Computed values

| compound | space group | system | functional | remark | result |
|---|---|---|---|---|---|
| Cu4 Ni1 | I4/mmm | (101) surface plane, d$_{slab}$ = 9.9 Å | HSE06 | - | DOS near E$_{F}$ (about ±0.2 eV) 0.318 states/eV per atom |
| Cl6 Li1 Na2 Tl1 | R3 | Li$_{Tl}^{×}$, 40-atom simulation cell, with respect to the elemental phases | rMS-RPBEl | doubtful: it includes the strain energy of another functional's geometry | formation enthalpy 0.60 eV |
| Hf1 Mg2 O4 | C2/m | (100) surface plane, d$_{slab}$ = 10.6 Å | HSE06 | - | surface formation energy 0.73 J m-2 |
| Al2 O1 Sc6 | Fm$\bar{3}$m | (111) surface plane, d$_{slab}$ = 20.2 Å | HSE06 | - | DOS near E$_{F}$ (about ±0.2 eV) 0.796 states/eV per atom |
| Hf2N | Pnnm | (001) surface, 8.0 Å film | PBEsol | - | DOS near E$_{F}$ (about ±0.2 eV) 0.765 states/eV per atom |
| Ir4Al | - | (100) film, about 9 Å thick ({310} on the underlying cubic axes), with Cu for the outermost Ir | PBEsol | - | mean nearest-neighbour distance 2.603 Å; thickness between the outermost atoms 8.038 Å; separation between a replacement atom and the closest atom in the rest of the thin film 2.535 Å |
| Au1 Pd3 Sn1 | C2/c | - | MACE-MPA-0 (machine-learned potential) | without LO-TO splitting | top zone-centre optical mode 171 cm⁻¹ |
| Al1 Ni7 | I4/mmm | (100) surface plane, d$_{slab}$ = 8.7 Å | r²SCAN+rVV10 | - | work function φ 4.89 eV |
| tetragonal BiOCl | P4/nmm | sheet, 2 layers | rSCAN | - | CBM depth below vacuum 4.71 eV |
| YbFe2 | P63/mmc | Co substituting for Fe (site 1 of 2), 12.5% Co | PBEsol | - | lattice parameter a 4.954 Å; c-axis lattice parameter 8.161 Å; average bond length at the dopant site (6 nearest neighbors) 2.498 Å; relative change in volume per atom 0.837 % |
| Mg4 O7 Zn3 | I4/mmm | - | r2SCAN | - | enthalpy of formation -2.35 eV/atom |
| ReGaSi | P4/nmm | - | r²SCAN+rVV10 | doubtful: it includes the strain energy of another functional's geometry | enthalpy of formation -0.36 eV/atom |
| AGSe (AgGaSe$_{2}$) | P$\bar{4}$m2 | Ag$_{Se}^{×}$, 32 atoms/cell | HSEsol | doubtful | net spin magnetization integrated over the cell 0.250 Bohr magnetons; largest single-site spin moment (m$_{max}$) 0.033 Bohr magnetons |
| Ge1 Si7 Sn4 | P1 | Ga$_{Sn}$ (site 2 of 4), 1-in-12 replacement | r2SCAN | - | energy of substitution -0.41 eV |
| Ag1 Ga4 Ir3 Sr2 | P$\bar{4}$m2 | O$_{i}^{×}$, 30-atom simulation cell, with respect to the elemental phases | HSE06 | doubtful: it includes the strain energy of another functional's geometry | formation enthalpy -1.80 eV |
| Cd1 Cl6 Ir1 Rb1 | P312 | - | OFR2 | doubtful: it includes the strain energy of another functional's geometry | enthalpy of formation -1.18 eV/atom |
| Sb1 Se4 Sn2 | Fdd2 | - | PET-OMAD-S (machine-learned potential) | - | volume 27.7 Å³ per atom |
| MgMnP | P4/nmm | Ag substituting for Mg, 1 in 8 | r²SCAN+rVV10 | - | energy of substitution 1.14 eV |
| Ag1 Sn1 | I4/m | (110) surface plane, d$_{slab}$ = 15.0 Å | mTASK | - | computed bandgap energy 0.00 eV |
| Ni5 Pt2 | I4/mmm | (101) surface plane, d$_{slab}$ = 7.9 Å | r2SCAN | - | DOS near E$_{F}$ (about ±0.2 eV) 0.997 states/eV per atom; spin polarisation in the vicinity of the Fermi level -57.54 %; largest single-site spin moment (m$_{max}$) 1.031 Bohr magnetons |
| cubic Laves phase EuPt$_{2}$ | - | Ir$_{Pt}$, 1-in-16 replacement | PBEsol | - | spin polarisation in the vicinity of the Fermi level 78.40 %; net spin magnetization integrated over the cell 54.91 Bohr magnetons; largest single-site spin moment (m$_{max}$) 6.769 Bohr magnetons |
| C4 Nb1 Ta2 W1 | R3m | - | r2SCAN | - | volume 10.9 Å³ per atom |
| anti-NiAs-type niobium nitride | - | As$_{N}$, 1-in-18 replacement | HSE06 | - | DOS near E$_{F}$ (about ±0.4 eV) 0.171 states/eV per atom |
| Cu7 Pd1 | Fm$\bar{3}$m | Ni$_{Pd}$, 1-in-4 replacement | HSE06 | doubtful: it includes the strain energy of another functional's geometry | energy of substitution 0.84 eV |